Compound	Space group	System	Method	Remark	Result
C7H14N2O4	P-1	F_O center, atomic position 2i: 0.37, 0.53, 0.31	HSE06	-	(+1/-1) transition level above the valence band 4.13 eV; (+1/-1) transition level below the conduction band 1.85 eV
dibarium trisilicate (Ba2Si3O8)	P2_1/c	Cl_O center, atomic position 4e: 0.23, 0.23, 0.48	r2SCAN with HSE06 band edges	-	(+1/-1) transition level above the valence band 4.77 eV; (+1/-1) transition level below the conduction band 1.53 eV
HfZrO4	Pc	Al on Hf's site next to Ti on Hf's site, an ordered alloy	PBE0	Al_Hf–Ti_Hf can rearrange into a lower defect	(0/-1) acceptor level above the valence band 1.44 eV; (-1/-2) double acceptor level above the valence band 4.31 eV; (-2/-3) triple acceptor level above the valence band 5.61 eV
ZrTiO4	P2/c	Nb on Zr's site	HSE06	further charges may be stable	(+1/0) donor level above the valence band 3.34 eV; (+1/0) donor level below the conduction band 1.41 eV